{"formula": "NaIrGe4", "sg": "I4/mcm", "xc": "r2SCAN meta-GGA", "volume [Å³/atom]": 20.3}